We ran r2SCAN meta-GGA on Zr$_{6}$FeAl$_{2}$(10$\bar{1}$0) surface (P$\bar{6}$2m, hexagonal) (slab: large) and found that its E$_{ads}$(F) from r2SCAN is -3.125 eV. We ran r2SCAN meta-GGA on Ti$_{8}$ON(001) surface (P4/mmm, tetragonal) (slab: large) and found that its E$_{ads}$(F) from r2SCAN is -2.698 eV. We ran r2SCAN meta-GGA on Ni$_{2}$CrSe$_{4}$(011) surface (Imma, orthorhombic) and found that its E$_{ads}$(F) from r2SCAN is 0.178 eV. We ran r2SCAN meta-GGA on MgTaN$_{2}$(001) surface (I4$_{1}$/amd, tetragonal) and found that its E$_{ads}$(F) from r2SCAN is -2.023 eV. We ran r2SCAN meta-GGA on MnCoAl$_{2}$(112) surface (I4/mmm, tetragonal) and found that its E$_{ads}$(F) from r2SCAN is -1.242 eV. We ran r2SCAN meta-GGA on the (10-1) surface of WGeAs (C2/m) (slab: large) and found that its E$_{ads}$(F) from r2SCAN is -0.53 eV. We ran r2SCAN meta-GGA on the (0001) surface of Zr2Nb2C3 (R-3m) (slab: large) and found that its E$_{ads}$(F) from r2SCAN is -2.125 eV. When the (001) surface of Ce3Ta2N6 (I4/mmm) (slab: large) is calculated with r2SCAN meta-GGA, the E$_{ads}$(F) from r2SCAN is -2.624 eV.